Calculated properties

We ran PET-OMat-S (machine-learned potential) on NiAg3Al3 (#160) and found that its volume per atom is 16 Å³ per atom. When La2FeGe4 (Amm2) is calculated with DFT-PBEsol, the D(E) averaged from about 0.2 eV below to about 0.2 eV above E_F is 0.656 states/eV per atom, the spin polarization near the Fermi level is -22.57 % and the maximum atom-resolved spin moment is 1.362 μB. We ran PET-OMAD-S+D3(BJ) (machine-learned potential) on SbOBr (#129) (+1.5% biaxial strain in the (001) plane) (remark: doubtful: it relaxed to a cell whose proportions differ from the given one's by over 8%) and found that its total energy per atom referenced to zero strain is 4.097 meV per atom and its average in-plane normal stress (+ tensile, − compressive) is 2.307 GPa. When CaIn2Sb (#123) (at 1.5 GPa) is calculated with DFT (r2SCAN), the volumetric mass density is 6.226 g/cc and the volumetric change is -3.814 %.